DFT results

- CaMgSe₂ (space group Amm2, no. 38): DFT-r2SCAN (remark: doubtful: the cell and its end members may not have kept one structure) enthalpy of mixing ΔH_mix from the P63mc end members MgSe and CaSe 49.94 meV/atom